Calculated properties

Compound	Symmetry	Case	Theory	Remark	Result
4H-SiC	-	Si monovacancy complexed with a substitutional Cl impurity at the C site (VSi–ClC), 4H polytype, charge -1, on the Si site with 4 C at 1.88 to 1.89 Å and the C site with 4 Si at 1.88 to 1.90 Å, atom: Si with 3 C at 1.82 to 1.84 Å and 1 Cl at 2.26 Å, 2.3 Å from the defect	DFT (r2SCAN)	-	ground-state Bader charge of Si 2.69 e
clean (100) surface of silicon with p(2×2) ordering of buckled dimers	-	surface Si atom (bonded to 3 Si, and to Ga of the adsorbate; 0.1 Å below the adsorbate-free surface's top heavy atom) beside intact adsorbed GaMe3, adsorption density 0.85 nm⁻²	r2SCAN on r2SCAN+rVV10 geometries	at best metastable, as a reacted form is lower	Bader charge on Si in the ground state 0.25 e; q_Bader(Si) with the core hole (hole charge included) -1.08 e
alpha-quartz SiO2	-	interstitial H complexed with a substitutional Zr impurity at the Si site (H(i)–Zr(Si)), charge +1, atom: Si with 4 O at 1.58 to 1.70 Å, 2.3 Å from the defect	DFT (r2SCAN)	-	ground-state Bader charge of Si 3.22 e; Δq_Bader(Si) relative to the pristine bulk -0.01 e
bare monoclinic-phase HfO2 (-111) substrate	-	Si atom (in C4H12NSi; bonded to N and 2 C, and to O of the surface) of reacted SiMe2(NMe2)2 (split into C4H12NSi (on Hf and O) and C2H6N (on Hf)), adsorption density 0.76 nm⁻²	r2SCAN on r2SCAN+rVV10 geometries	other products may be lower	Bader charge on Si in the ground state 2.96 e; q_Bader(Si) with the core hole (hole charge included) 2.49 e; ΔN_Bader of the adsorbate (core-hole state minus ground state, overestimates charge transfer) 0.27
bare NiSi(010), in the setting Pnma, whose b is the shortest axis	-	Si atom (in C6H18N3Si; bonded to 3 N, and to Si of the surface) of reacted SiH(NMe2)3 (split into C6H18N3Si (on Si) and H (on Ni)), coverage 0.89 per nm²	r2SCAN on r2SCAN+rVV10 geometries	the thin slab distorts; the surface is metastable, as it has a lower form; other products may be lower	Bader charge on Si in the ground state 1.97 e; q_Bader(Si) with the core hole (hole charge included) 1.60 e; ΔN_Bader of the adsorbate (core-hole state minus ground state, overestimates charge transfer) 0.85
interstitial Si in amorphous WN	-	largest interstitial voids as initial sites, relaxed, arithmetic mean over sites	DFT (r2SCAN)	a learned potential made the glass	QB(Si) at the TS of the lowest-Ea hop 1.25 e; volume enclosed by the zero-flux surfaces around Si at the lowest-barrier hop's saddle point 10.8 Å^3; local moment on the Si atom at the top of the lowest migration barrier 0.0 μ_B; d_min(Si–X), X = any atom, at the lowest-energy-barrier saddle point 1.82 Å
β-Si3N4	-	interstitial H complexed with a substitutional C impurity at the Si site (H(i)–C(Si)), charge state -1	DFT (r2SCAN)	-	Bader atomic charge at a single Si site (distance to defect centre: 3.8 Å) 3.08 e; Bader atomic charge at a single Si site (distance to defect centre: 3.9 Å) 3.07 e; Bader atomic charge at a single N site (distance to defect centre: 3.9 Å) -2.31 e; Bader atomic charge at a single N site (distance to defect centre: 4.0 Å) -2.32 e; Bader atomic charge at a single Si site (distance to defect centre: 4.0 Å) 3.07 e; Bader atomic charge at a single N site (distance to defect centre: 4.3 Å) -2.32 e
zinc-blende SiGe	F-43m	Ge monovacancy (VGe), ordered alloy, q = 0	DFT (r2SCAN)	metastable, as the same atoms form a lower defect	Bader atomic charge at a single Si site (distance to defect centre: 2.0 Å) 0.22 e; mean Bader charge on 3 Si atoms at 2.1 Å from the defect centre 0.21 e; mean Bader charge on 2 Ge atoms at 3.6 Å from the defect centre -0.24 e; mean Bader charge on 2 Ge atoms at 3.7 Å from the defect centre -0.25 e; mean Bader charge on 8 Ge atoms at 3.9 Å from the defect centre -0.35 e; Bader atomic charge at a single Si site (distance to defect centre: 4.7 Å) 0.36 e
bare C54-TiSi2(001)	-	surface Si atom (bonded to 4 Ti and 3 Si, and to Zn of the adsorbate; level with the adsorbate-free surface's top heavy atom; one of 2 alike) beside intact adsorbed ZnEt2, coverage 0.64 per nm²	r2SCAN on r2SCAN+rVV10 geometries	the thin slab distorts; the surface is metastable, as it has a lower form	Bader charge on Si in the ground state -0.56 e; q_Bader(Si) with the core hole (hole charge included) -1.09 e
TaC (tantalum carbide)	Fm-3m	Si diffusion via vacancies, occupying the C lattice site, associated with a missing C atom	DFT (r2SCAN)	-	Bader charge on Si at the saddle point 0.80 e; local magnetic moment on Si in the transition state 0.0 μ_B; V_rel (saddle point) 14.5 Å^3; d_min(Si-C) at the TS 1.96 Å; d_min(Si-Ta) at the TS 2.28 Å
pristine NiAl (110) facet	-	Si atom (in H7NSi3; bonded to 3 H and N) of reacted trisilylamine (split into H7NSi3 (on Al and Ni) and 2 × H (on Ni)), adsorption density 1.08 nm⁻²	r2SCAN on r2SCAN+rVV10 geometries	other products may be lower	Bader charge on Si in the ground state 2.71 e; q_Bader(Si) with the core hole (hole charge included) 1.94 e; ΔN_Bader of the adsorbate (core-hole state minus ground state, overestimates charge transfer) 0.73
TiAlN2 (titanium aluminum nitride)	I41/amd	Si interstitial migration, ordered phase of the alloy	DFT (r2SCAN)	-	silicon Bader net charge in the minimum-energy state 1.57 e; magnetic moment of the silicon atom in the minimum-energy configuration 0.0 μ_B; relaxation volume Ω_rel of the lowest-energy state 21.5 Å^3; minimum Si-N distance in the ground state 1.74 Å; minimum Si-Al distance in the ground state 2.06 Å
bare MgO(100)	-	Si atom (in H9NSi3; bonded to 4 H and N, and to O of the surface) of reacted trisilylamine (rearranged), coverage 0.71 per nm²	r2SCAN on r2SCAN+rVV10 geometries	other products may be lower	Bader charge on Si in the ground state 2.83 e; q_Bader(Si) with the core hole (hole charge included) 2.10 e; ΔN_Bader of the adsorbate (core-hole state minus ground state, overestimates charge transfer) 0.29
AlSb (aluminum antimonide)	F-43m	silicon replacing antimony at the intrinsic stacking fault on the (111) plane, charge state -1	r2SCAN (VASP)	-	Bader charge of Si at the site nearest the fault plane -2.1 e; closest silicon–aluminum contact at the position nearest the plane of the fault 2.457 Å; off-site shift Δr(Si) at the site closest to the fault 0.00 Å; Bader charge on Si in the bulk-like region far from the fault -2.2 e; distance from Si to its nearest Al neighbor in the bulk-like region far from the fault 2.456 Å; off-center displacement of Si far from the fault 0.00 Å
bare α-Al2O3(0001)	-	Si atom (in SiH3; bonded to 3 H, and to O of the surface) of reacted SiH3Cl (split into SiH3 (on O) and Cl (on Al)), coverage 0.73 per nm²	r2SCAN on r2SCAN+rVV10 geometries	other products may be lower	Bader charge on Si in the ground state 2.77 e; q_Bader(Si) with the core hole (hole charge included) 2.08 e; ΔN_Bader of the adsorbate (core-hole state minus ground state, overestimates charge transfer) 0.30
sinoite (Si2N2O)	-	substitutional P impurity at the Si site complexed with a substitutional F impurity at the O site (PSi–FO), charge state 0	DFT (r2SCAN)	-	Bader atomic charge at a single Si site (distance to defect centre: 3.2 Å) 3.12 e; Bader atomic charge at a single N site (distance to defect centre: 3.8 Å) -2.31 e; Bader atomic charge at a single N site (distance to defect centre: 3.9 Å) -2.31 e; Bader atomic charge at a single O site (distance to defect centre: 3.9 Å) -1.64 e; Bader atomic charge at a single O site (distance to defect centre: 4.1 Å) -1.65 e; Bader atomic charge at a single N site (distance to defect centre: 4.3 Å) -2.31 e